Computed values

Within r2SCAN, the Ga2CO(11-20) surface in No. 156 (5.0 Å thick film) (remark: doubtful: so small a gap may close between the k-points) is found to have a calculated bandgap energy of 0.0 eV.